crystal; system; theory; remark; result
Si(111) terminated by one H atom per outermost Si atom; reaction Si-H* + SiMe3(NMe2) → Si-SiMe3* + HNMe2 (ligand exchange on a hydrogen-ended surface), surface cell area 1.15 nm²; RPBE//r2SCAN+rVV10; not checked against measurements; "adsorption energy before reaction, E(adsorbed) − E(separated) 0.24 eV; reaction energy ΔE, separated reactants → separated products 0.46 eV; energy change from separated reactants to products still adsorbed on the surface 0.65 eV; energy needed to release the adsorbed product into the gas phase -0.19 eV"
silanol-terminated SiO2(101) in the α-cristobalite structure, αOH = 4.9 OH/nm² (single silanols only); "reaction O-TaCl4* + GeH4 → O-TaHCl3* + GeH3Cl (ligand swap with a co-reactant; following O-H* + TaCl5 → O-TaCl4* + HCl; the grafted Ta is bonded to one O and one OH of the surface), surface cell area 1.63 nm²"; RPBE//r2SCAN+rVV10; not checked against measurements; "adsorption energy before reaction, E(adsorbed) − E(separated) 0.07 eV; reaction energy ΔE, separated reactants → separated products 0.26 eV; reaction energy for the lowest-energy site found, between separated reactants and separated products 0.39 eV; energy change from separated reactants to products still adsorbed on the surface 0.68 eV; energy needed to release the adsorbed product into the gas phase -0.42 eV"
hydroxylated α-Al2O3(0001), with 15.3 bridging OH per nm²; reaction O-H* + SiPh(OMe)3 → O-SiPh(OMe)2* + MeOH (first ligand exchange), 1.37 nm² cell; r2SCAN+rVV10; not checked against measurements; "adsorption energy before reaction, E(adsorbed) − E(separated) -1.14 eV; reaction energy ΔE, separated reactants → separated products -0.53 eV; reaction energy for the lowest-energy site found, between separated reactants and separated products -0.74 eV; energy change from separated reactants to products still adsorbed on the surface -1.32 eV; energy needed to release the adsorbed product into the gas phase 0.79 eV"
Si0.5Ge0.5(100)-(2×1), with one Cl on each dimer atom; etch step (*Ge)(*Si)(*SiCl)GeCl + HCl(g) → (*Ge)(*SiCl)GeCl2 + *SiH (HCl breaking the Ge-Si back bond), at the Ge that starts bonded to Cl at 2.16, Si at 2.41, Si at 2.47 and Ge at 2.44 Å, whose 2.41 Å bond breaks, 1.22 nm² cell; rev-vdW-DF2//r2SCAN+rVV10; "not checked against measurements; one random arrangement of the alloy"; "E_ads = E(surface + reactant) − E(surface) − E(reactant) -0.15 eV; reaction energy ΔE at the best site identified (product minus isolated reactants) 0.21 eV"
β-Si3N4(0001) functionalized with 6.0 NH2 and 6.0 NH per square nanometer; reaction N-H* + SiH2Cl2 → N-SiHCl2* + H2 (first ligand exchange), 1.50 nm² surface cell; RPBE//r2SCAN+rVV10; not checked against measurements; E(pre-reaction complex) − E(surface) − E(gas-phase reactant) 0.38 eV